Computed values

Calculations on Pnna SnWO4(010)/P6_3mc GaN(11-20) with r2SCAN+rVV10 yield a work of separation of 0.839 J/m², a shortest distance across of 2.26 Å and an interface dipole of -0.212 eV.
With r2SCAN+rVV10, we obtain for R-3 TiNb3O6(10-11)/Fd-3m Si(110) a work of separation of 1.98 J/m², a shortest distance across of 1.70 Å and an interface dipole of -1.41 eV.
With r2SCAN+rVV10, we obtain for P2_1/c Sr2B2O5(001)/P2/c GdTaO4(001) a work of separation of 1.31 J/m², a shortest distance across of 2.22 Å and an interface dipole of -2.23 eV.
Calculations on P6_3/mmc K3Bi(0001)/Fm-3m Cs2ZrCl6(111), coincidence cell 2 with r2SCAN+rVV10 yield a work of separation of 0.271 J/m², a shortest distance across of 3.01 Å and an interface dipole of -0.790 eV.
Calculations on LuNiBC (space group P4/nmm) with r2SCAN+rVV10 yield a bulk modulus of 182 GPa.
Calculations on Fm-3m TaN(100)/Pca2_1 HfO2(100) with r2SCAN+rVV10 yield a shortest distance across of 2.08 Å and an interface dipole of -1.09 eV.
Calculations on the P-4m2 AlInAs2(001) [zincblende (100)]/Pnma CaH2(001) interface with r2SCAN+rVV10 with HSE06 band edges yield a valence offset (film less substrate) of 1.96 eV and a conduction offset (film less substrate) of -0.771 eV.
Calculations on I4/mmm In(001)/P4_132 Ta3Al2C(100) with r2SCAN+rVV10 yield a work of separation of 2.48 J/m², a shortest distance across of 2.35 Å and a contact potential of -0.0656 eV.
Calculations on Imm2 Cu2GeTe3(010)/P6_3/m Ba4Ta2O9(10-10) with r2SCAN+rVV10 (remark: this method failed a lab check: work of separation) yield a work of separation of 0.533 J/m².
Calculations on the R-3m Ba3V2O8(0001)/P6_3/mmc WSe2(0001) interface with r2SCAN+rVV10 with HSE06 band edges yield a valence offset (film less substrate) of -0.738 eV and a conduction offset (film less substrate) of 3.19 eV.
With r2SCAN+rVV10, we obtain for the ZrSeS/WSTe vdW heterojunction (remark: unreliable, as it has next to no gap) a binding energy of 16.6 meV/Å², a spacing of 3.58 Å and an interface dipole of 0.595 eV.
With r2SCAN+rVV10, we obtain for the Ni(111)–BaO-terminated BaTiO3(001) interface (remark: this method failed a lab check: a work of adhesion's change between two substrates) a work of separation of 0.770 J/m², a work of adhesion (at most twice the metal's surface energy) of 0.771 J/m² and a contact angle of 133 degrees.
With r2SCAN+rVV10, we obtain for Fm-3m Au(100) on Fd-3m ZnGa2O4(100) a shortest distance across of 2.23 Å.
With r2SCAN+rVV10 with HSE06 band edges, we obtain for Pm-3m HoHg(111) on P4/nmm NaMgAs(001) (remark: this method failed a lab check: a barrier's change between two metals on one substrate; 4f levels left out) an electron barrier of -0.0143 eV and a hole barrier of 1.77 eV.
With HSE06 + SOC, we obtain for GaSb/In0.6875Ga0.3125As0.9375Sb0.0625 on GaSb(001) an electron barrier from the first layer into the second of -0.870 eV, a hole barrier from the first layer into the second of 0.395 eV, a calculated first layer's gap of 0.589 eV and a calculated second layer's gap of 0.114 eV.
Calculations on the Rh(111)–tetragonal zirconia-structured HfO2(101) interface with r2SCAN+rVV10 (remark: this method failed a lab check: a work of adhesion's change between two substrates) yield a work of separation of 1.54 J/m², a work of adhesion (at most twice the metal's surface energy) of 1.54 J/m² and a contact angle of 115 degrees.
With r2SCAN+rVV10, we obtain for I4/mcm Ir3Si(001) on P-1 HfZrO4(001) [baddeleyite (001)] a shortest distance across of 2.10 Å and an interface dipole of 0.590 eV.
With r2SCAN+rVV10 with HSE06 band edges, we obtain for Fm-3m ThO2(110) on F-43m ZnSe(110) a valence offset (film less substrate) of -2.33 eV and a conduction offset (film less substrate) of 1.36 eV.
With r2SCAN+rVV10, we obtain for Fm-3m Ag(111)/I-42d ZnSnSb2(110), coincidence cell 3 (remark: this method failed a lab check: work of separation) a work of separation of 1.24 J/m².
Calculations on Pnna GeAsSe(001)/Pbcn BiVO4(010) with r2SCAN+rVV10 yield a work of separation of 0.357 J/m², a shortest distance across of 2.95 Å and an interface dipole of -0.394 eV.
Calculations on In0.625Al0.375As0.3125P0.6875/MgSSe (Se fraction 0.3125) on GaAs(110) with HSE06 + SOC (remark: this method failed a lab check: barrier for electrons) yield an electron barrier from the first layer into the second of 0.342 eV.
With r2SCAN meta-GGA, we obtain for fcc thorium a density of 12.04 g/cm³, a cohesive energy of 5.94 eV/atom and a states at Fermi level of 1.155 per eV per atom. Experimentally, it has a density of 11.5 g/cm³ (fcc) and a cohesive energy of 136.6 kcal/mol, or 5.924 eV per atom (enthalpy of atomisation at 298 K).
Calculations on amorphous Al0.5B0.5O0.33N0.78 on GaN with r2SCAN meta-GGA (remark: a learned potential made the glass) yield an insulator density of 2.51 g/cm³ and an insulator's optical permittivity of 3.42.
With r2SCAN+rVV10, we obtain for Fm-3m Co(111)/F-43m CdTe(110) (remark: this method failed a lab check: work of separation) a work of separation of 1.42 J/m².
With r2SCAN meta-GGA, we obtain for PbRe2O6 (space group R-3m) a formation energy of -1.6 eV per atom.
With r2SCAN+rVV10 with HSE06 band edges, we obtain for I4/mcm W5Si3(101)/P2_1 Te2O5(001) (remark: this method failed a lab check: a barrier's change between two metals on one substrate) an electron barrier of 0.834 eV and a hole barrier of 2.50 eV.
With r2SCAN+rVV10, we obtain for Fm-3m Al(111)/Pnma Ba3GeO(010) (remark: this method failed a lab check: work of separation) a work of separation of 1.01 J/m².
Calculations on Pnma Fe3C(110)/R-3m RbLaS2(10-14) with r2SCAN+rVV10 yield a shortest distance across of 2.30 Å and an interface dipole of 1.78 eV.
With r2SCAN with HSE06 band edges, we obtain for Hf3V/a-HfO2 (remark: a learned potential made the glass; doubtful) a hole barrier of 4.34 eV.
Calculations on Fm-3m TbAs(100)/Immm Na2PtO2(001), coincidence cell 2 with r2SCAN+rVV10 (remark: this method failed a lab check: work of separation) yield a work of separation of 0.631 J/m².
With r2SCAN meta-GGA, we obtain for CaZr on amorphous ZrO2 (remark: a learned potential made the glass) a work function of the parted electrode of 2.97 eV and a unrelaxed work of separation of 3.60 J/m².
With r2SCAN+rVV10, we obtain for Imm2 Cu2GeTe3(010) on Im-3m W(110) a work of separation of 2.34 J/m², a shortest distance across of 2.58 Å and a contact potential of -0.249 eV.